{"compound": "TaIn2SbO8", "space_group": "Cm, monoclinic", "method": "SevenNet-0+D3(BJ) (machine-learned potential)", "K_0 [GPa]": 93}
{"compound": "alpha-Sn", "space_group": "Fd-3m", "experiment": "bulk modulus = 42.5 GPa (semiconducting form)", "method": "SevenNet-l3i5 (machine-learned potential)", "K_0 [GPa]": 27}